We ran r²SCAN on the (100) surface plane of monoclinic CdMg5O6 (space group C2/m) (slab thickness = 13.9 Å) (remark: doubtful: it includes the strain energy of another functional's geometry) and found that its surface energy per unit area is 2.48 J m⁻².
We ran LDA on the (010) surface plane of orthorhombic Mn3S2Se (space group Immm) (slab thickness = 9.8 Å) and found that its surface energy per unit area is 0.47 J m⁻².
When the (010) surface plane of orthorhombic O4SiTi (space group Cmmm) (slab thickness = 9.5 Å) is calculated with PBEsol (remark: doubtful: it includes the strain energy of another functional's geometry), the surface energy per unit area is 1.25 J m⁻².
We ran PBEsol on the (0001) surface plane of corundum-type O3Ti2 (slab thickness = 9.3 Å) and found that its surface energy per unit area is 1.84 J m⁻².
We ran SevenNet-l3i5 (machine-learned potential) on the (100) surface plane of argutite (GeO2) (slab thickness = 6.7 Å) and found that its surface energy per unit area is 0.78 J m⁻².
When the (110) surface plane of orthorhombic CoFe (space group Cmme) (slab thickness = 9.1 Å) is calculated with PW91 (remark: doubtful: it includes the strain energy of another functional's geometry), the surface energy per unit area is 2.50 J m⁻².
We ran PBEsol on the (100) surface plane of tetragonal Ga3NSb2 (space group I-4m2) (slab thickness = 7.8 Å) and found that its surface energy per unit area is 0.23 J m⁻².
When the (110) surface of ZrTiSi4 (space group F222) (4.3 Å film) is calculated with PET-OMAD-S (machine-learned potential) (remark: doubtful: the cells may differ in a second way, such as a distortion that only some of them made, so their differences needn't come from the stated change), the surface energy per unit area is 1.99 J m⁻².
Experimentally, Ti (phase not stated) has a mean surface energy of 1.7 J/m² (high temperature, printed temperature unit doubtful). When the (11-20) surface of Ti (space group P6/mmm) (11.4 Å film) is calculated with PET-MAD-S 1.6 (machine-learned potential), the surface energy per unit area is 2.32 J m⁻².
We ran BLYP on the (100) surface plane of monoclinic CoGe (slab thickness = 11.6 Å) (remark: doubtful: it includes the strain energy of another functional's geometry) and found that its surface energy per unit area is 1.03 J m⁻².
We ran r²SCAN on the (10-10) surface plane of trigonal CrMo3N4 (space group P-3m1) (slab thickness = 12.2 Å) (remark: doubtful: it includes the strain energy of another functional's geometry) and found that its surface energy per unit area is 2.25 J m⁻².
When the (100) surface plane of monoclinic Ni5Pd2 (space group C2/m) (slab thickness = 8.0 Å) is calculated with PBEsol, the surface energy per unit area is 2.50 J m⁻².